| compound | system | functional | remark | result |
|---|---|---|---|---|
| gas-phase reaction AsHCl2 → AsCl2 + H | - | r2SCAN-D4//PBE0-D3(BJ) | - | bond dissociation energy at 298 K (as an enthalpy) 264.5 kJ/mol |
| gas-phase reaction TiCl3(StBu) → TiCl3 + StBu | - | r2SCAN-D4//PBE0-D3(BJ) | not checked against measurements | bond dissociation energy at 298 K (as an enthalpy) 288.2 kJ/mol |
| gas-phase reaction AlMeCl2(PMe3) → AlMeCl2 + PMe3 | - | CCSD(T)//PBE0-D3(BJ) | - | bond dissociation energy at 298 K (as an enthalpy) 121.3 kJ/mol |
| the gas-phase reaction Ag(thd) → Ag + thd | thd: 2,2,6,6-tetramethyl-3,5-heptanedionato | ωB97M(2)//PBE0-D3(BJ) | not checked against measurements | bond dissociation energy at 298 K (as an enthalpy) 246.7 kJ/mol |
| gas-phase reaction Si(OMe)3(dmp) → Si(OMe)3 + dmp | dmp: 3-dimethylaminopropyl | PBE0-D3(BJ) | not checked against measurements | bond dissociation energy at 298 K (as an enthalpy) 376.3 kJ/mol; reaction entropy ΔSr (298 K, 1 bar) 223 J/(mol K) |
| gas-phase reaction MoCl4(NMe2) → MoCl4 + NMe2 | - | ωB97M(2)//PBE0-D3(BJ) | not checked against measurements | bond dissociation energy at 298 K (as an enthalpy) 193.7 kJ/mol |
| gas-phase reaction Ru(tBu-amd)2(CO)2 → Ru(tBu-amd)(CO)2 + tBu-amd | tBu-amd: N,N'-di-tert-butylacetamidinato | r2SCAN-D4//PBE0-D3(BJ) | not checked against measurements | bond dissociation energy at 298 K (as an enthalpy) 299.4 kJ/mol |
| gas-phase reaction TaCl4Br → TaCl3Br + Cl | - | r2SCAN-D4//PBE0-D3(BJ) | - | bond dissociation energy at 298 K (as an enthalpy) 361.9 kJ/mol |
| the gas-phase reaction BMe2(tBu) → BMe2 + tBu | - | CCSD(T)//PBE0-D3(BJ) | not checked against measurements | bond dissociation energy at 298 K (as an enthalpy) 393.5 kJ/mol |
| the gas-phase reaction Ga(MeCp) → Ga + MeCp | - | r2SCAN-D4//PBE0-D3(BJ) | not checked against measurements | bond dissociation energy at 298 K (as an enthalpy) 334.0 kJ/mol |
| the gas-phase reaction GeCl(OiPr)3 → Ge(OiPr)3 + Cl | - | ωB97M-V//PBE0-D3(BJ) | - | bond dissociation energy at 298 K (as an enthalpy) 410.9 kJ/mol; ΔGr at 298 K and 1 bar 366 kJ/mol; ΔGr at 500 K and 1 bar 335 kJ/mol; ΔGr at 700 K and 1 bar 304 kJ/mol |
| gas-phase reaction Bi(OEt)3 → Bi(OEt)2 + OEt | - | PBE0-D3(BJ) | not checked against measurements | bond dissociation energy at 298 K (as an enthalpy) 254.6 kJ/mol; reaction entropy ΔSr (298 K, 1 bar) 188 J/(mol K) |
| gas-phase reaction GaF3(PMe3) → GaF3 + PMe3 | - | PBE0-D3(BJ) | this method missed its lab check | bond dissociation energy at 298 K (as an enthalpy) 166.2 kJ/mol; reaction entropy ΔSr (298 K, 1 bar) 145 J/(mol K) |
| gas-phase reaction TaCl4(NEtMe) → TaCl3(NEtMe) + Cl | - | CCSD(T)//PBE0-D3(BJ) | - | bond dissociation energy at 298 K (as an enthalpy) 362.4 kJ/mol |
| gas-phase reaction Hf(NMe2)3(dmae) → Hf(NMe2)3 + dmae | dmae: 2-dimethylaminoethoxo | CCSD(T)//PBE0-D3(BJ) | not checked against measurements | bond dissociation energy at 298 K (as an enthalpy) 558.5 kJ/mol |
| the gas-phase reaction CrCp(CO)2(NO) → CrCp(CO)2 + NO | - | r2SCAN-D4//PBE0-D3(BJ) | not checked against measurements | bond dissociation energy at 298 K (as an enthalpy) 319.5 kJ/mol |
| gas-phase reaction ZnH(OMe) → Zn(OMe) + H | - | ωB97M-V//PBE0-D3(BJ) | - | bond dissociation energy at 298 K (as an enthalpy) 342.2 kJ/mol; ΔGr at 298 K and 1 bar 308 kJ/mol; ΔGr at 500 K and 1 bar 284 kJ/mol; ΔGr at 700 K and 1 bar 260 kJ/mol |
| gas-phase reaction Zr(CF3)(OMe)3 → Zr(CF3)(OMe)2 + OMe | - | ωB97M(2)//PBE0-D3(BJ) | not checked against measurements; a species has a lower, rearranged form | bond dissociation energy at 298 K (as an enthalpy) 479.0 kJ/mol |
| the gas-phase reaction GaMe3(CO) → GaMe3 + CO | - | CCSD(T)//PBE0-D3(BJ) | - | bond dissociation energy at 298 K (as an enthalpy) 15.7 kJ/mol |
| gas-phase reaction ZnCl(NMe2) → Zn(NMe2) + Cl | - | r2SCAN-D4//PBE0-D3(BJ) | - | bond dissociation energy at 298 K (as an enthalpy) 437.8 kJ/mol |
| gas-phase reaction ZrEtCl3 → ZrEtCl2 + Cl | - | ωB97M-V//PBE0-D3(BJ) | not checked against measurements | bond dissociation energy at 298 K (as an enthalpy) 492.1 kJ/mol; ΔGr at 298 K and 1 bar 454 kJ/mol; ΔGr at 500 K and 1 bar 427 kJ/mol; ΔGr at 700 K and 1 bar 400 kJ/mol |
| gas-phase reaction Ru(dmap)3 → Ru(dmap)2 + dmap | dmap: 1-dimethylamino-2-propoxo | ωB97M(2)//PBE0-D3(BJ) | not checked against measurements; a ground state's spin is unsure | bond dissociation energy at 298 K (as an enthalpy) 300.6 kJ/mol |
| gas-phase reaction Sn(NEt2)2 → Sn(NEt2) + NEt2 | - | ωB97M(2)//PBE0-D3(BJ) | not checked against measurements | bond dissociation energy at 298 K (as an enthalpy) 249.7 kJ/mol |
| the gas-phase reaction AlCl2(NiPr2) → AlCl2 + NiPr2 | - | PBE0-D3(BJ) | not checked against measurements | bond dissociation energy at 298 K (as an enthalpy) 361.9 kJ/mol; reaction entropy ΔSr (298 K, 1 bar) 199 J/(mol K) |